{"compound": "Li2AlF6", "space_group": "#164", "method": "PBEsol", "enthalpy of formation [eV per atom]": -2.8}
{"compound": "CdHg5Te6", "space_group": "#157", "method": "optB86b-vdW", "remark": "doubtful: it includes the strain energy of another functional's geometry", "enthalpy of formation [eV per atom]": -0.1}
{"compound": "SrAu4In", "space_group": "F-43m", "method": "PET-OMat-S (machine-learned potential)", "enthalpy of formation [eV per atom]": -0.5}
{"compound": "CsLiCdTe2", "space_group": "#119", "method": "PBEsol", "enthalpy of formation [eV per atom]": -0.9}
{"compound": "Ge6SiC", "space_group": "#156", "method": "r2SCAN+rVV10", "enthalpy of formation [eV per atom]": 0.3}
{"compound": "Zr8Sn3Ge", "space_group": "#89", "method": "PET-OMat-S (machine-learned potential)", "enthalpy of formation [eV per atom]": -0.5}
{"compound": "Mg3ZnO4", "space_group": "#221", "method": "RPA@r2SCAN", "enthalpy of formation [eV per atom]": -2.7}
{"compound": "Sr2Au3Si", "space_group": "#166", "method": "optB88-vdW", "enthalpy of formation [eV per atom]": -0.6}
{"compound": "SrTiPt2Al", "space_group": "#119", "method": "SCAN", "remark": "doubtful: it includes the strain energy of another functional's geometry", "enthalpy of formation [eV per atom]": -1.1}
{"compound": "Hf2AlSi2", "space_group": "#71", "method": "PBEsol", "enthalpy of formation [eV per atom]": -0.7}
{"compound": "ZrTiAs2", "space_group": "#186", "method": "PBEsol", "enthalpy of formation [eV per atom]": -1.1}
{"compound": "TiZn2", "space_group": "#164", "method": "PBEsol", "enthalpy of formation [eV per atom]": -0.2}
{"compound": "Fr2AgBiBr2Cl4", "space_group": "#139", "method": "TM", "enthalpy of formation [eV per atom]": -1.4}
{"compound": "Ca4Zr3O10", "space_group": "I4/mmm", "method": "PBEsol", "enthalpy of formation [eV per atom]": -3.2}
{"compound": "Rb2HgF6", "space_group": "#225", "method": "r2SCAN", "enthalpy of formation [eV per atom]": -1.9}
{"compound": "KRbBi2S4", "space_group": "#5", "method": "r2SCAN", "enthalpy of formation [eV per atom]": -0.9}
{"compound": "SiGeS4", "space_group": "#4", "method": "SCAN+rVV10", "enthalpy of formation [eV per atom]": -0.6}
{"compound": "Ti2IrRh", "space_group": "#225", "method": "HSE06", "remark": "doubtful: it includes the strain energy of another functional's geometry", "enthalpy of formation [eV per atom]": -0.9}
{"compound": "MgCd3S2Se2", "space_group": "#160", "method": "WC", "enthalpy of formation [eV per atom]": -0.8}
{"compound": "Rb2Li2OBr2", "space_group": "I4/mmm", "method": "vdW-DF2", "enthalpy of formation [eV per atom]": -1.8}
{"compound": "NaCu2", "space_group": "Fd-3m", "method": "PBEsol", "enthalpy of formation [eV per atom]": 0.2}
{"compound": "Mn7Al2", "space_group": "#164", "method": "OFR2", "remark": "doubtful: it includes the strain energy of another functional's geometry", "enthalpy of formation [eV per atom]": -0.1}
{"compound": "SrCu2GeS2Se2", "space_group": "#5", "method": "LDA", "remark": "doubtful: it includes the strain energy of another functional's geometry", "enthalpy of formation [eV per atom]": -0.8}
{"compound": "Bi2Sb4O8Te", "space_group": "#2", "method": "r2SCAN+D4", "enthalpy of formation [eV per atom]": -1.2}